DFT results

| Compound | Space group | Case | Theory | avg. distance from Ir to its 5 NNs [Å] | avg. distance from Fe to its 5 NNs [Å] |
|---|---|---|---|---|---|
| La2FeIrPd2Sb4 | P21/m | 2 + 2 superlattice | DFT (r2SCAN) | 2.628 | 2.517 |